First-principles data

β-cristobalite SiO2 [Fd-3m] by r2SCAN, averaged at 300 K → average hole effective mass 1.79 m0
BaSr3Pb3Si [Imm2] by r²SCAN → average volume per atom 35.6 Å³ per atom